gaseous AlMeI, name: iodo(methyl)aluminium; binary-encounter-Bethe (BEB) theory on G0W0 levels//ωB97X-D3(BJ) (remark: not checked against measurements); total electron-impact ionization cross section at 8 eV: 0.0234 Å²; total electron-impact ionization cross section at 10 eV: 0.420 Å²; total electron-impact ionization cross section at 12 eV: 1.77 Å²; total electron-impact ionization cross section at 15 eV: 3.94 Å²; total electron-impact ionization cross section at 20 eV: 7.13 Å²; total electron-impact ionization cross section at 30 eV: 10.7 Å²
gaseous Sc(NH2)(NEtMe)2, name: amidobis(ethylmethylamido)scandium; binary-encounter-Bethe (BEB) theory on Hartree-Fock orbitals with an ωB97M-V threshold (remark: not checked against measurements); total electron-impact ionization cross section at 8 eV: 0.0854 Å²; total electron-impact ionization cross section at 10 eV: 0.699 Å²; total electron-impact ionization cross section at 12 eV: 1.71 Å²; total electron-impact ionization cross section at 15 eV: 4.06 Å²; total electron-impact ionization cross section at 20 eV: 9.76 Å²; total electron-impact ionization cross section at 30 eV: 18.2 Å²
gaseous Rh(allyl)(CO)3, name: (allyl)tricarbonylrhodium; binary-encounter-Bethe (BEB) theory on G0W0 levels//ωB97X-D3(BJ) (remark: not checked against measurements); total electron-impact ionization cross section at 8 eV: 0.0134 Å²; total electron-impact ionization cross section at 10 eV: 0.563 Å²; total electron-impact ionization cross section at 12 eV: 1.69 Å²; total electron-impact ionization cross section at 15 eV: 3.60 Å²; total electron-impact ionization cross section at 20 eV: 8.10 Å²; total electron-impact ionization cross section at 30 eV: 15.3 Å²
gaseous MnCp(CO)(NCMe), name: (acetonitrile)(carbonyl)(cyclopentadienyl)manganese; binary-encounter-Bethe (BEB) theory on G0W0 levels//ωB97X-D3(BJ) (remark: not checked against measurements; a ground state's spin is unsure); total electron-impact ionization cross section at 8 eV: 0.653 Å²; total electron-impact ionization cross section at 10 eV: 1.82 Å²; total electron-impact ionization cross section at 12 eV: 3.04 Å²; total electron-impact ionization cross section at 15 eV: 5.66 Å²; total electron-impact ionization cross section at 20 eV: 11.0 Å²; total electron-impact ionization cross section at 30 eV: 19.1 Å²
gaseous IrCp(thf), name: (cyclopentadienyl)(tetrahydrofuran)iridium; binary-encounter-Bethe (BEB) theory on Hartree-Fock orbitals with an ωB97M-V threshold (remark: not checked against measurements; a ground state's spin is unsure); total electron-impact ionization cross section at 8 eV: 0.943 Å²; total electron-impact ionization cross section at 10 eV: 2.36 Å²; total electron-impact ionization cross section at 12 eV: 4.14 Å²
gaseous SiMe2(tBu), name: (tert-butyl)dimethylsilicon; binary-encounter-Bethe (BEB) theory on G0W0 levels//ωB97X-D3(BJ) (remark: not checked against measurements); total electron-impact ionization cross section at 8 eV: 0.108 Å²; total electron-impact ionization cross section at 10 eV: 0.501 Å²; total electron-impact ionization cross section at 12 eV: 1.25 Å²; total electron-impact ionization cross section at 15 eV: 3.47 Å²; total electron-impact ionization cross section at 20 eV: 8.79 Å²; total electron-impact ionization cross section at 30 eV: 16.1 Å²